NbKOBr$_4$ (space group C2)
functional: r²SCAN+rVV10
electric field gradient (EFG) V$_{zz}$ at potassium nuclei: 0.54 ×10²¹ V/m²
K quadrupolar asymmetry parameter η$_Q$: 0.67
size of the K NMR quadrupolar coupling C$_Q$: 0.788 MHz
highest zero-field quadrupole resonance frequency of the K nuclei: 0.423 MHz
electric field gradient (EFG) V$_{zz}$ at niobium nuclei: -14.5 ×10²¹ V/m²
Nb quadrupolar asymmetry parameter η$_Q$: 0.10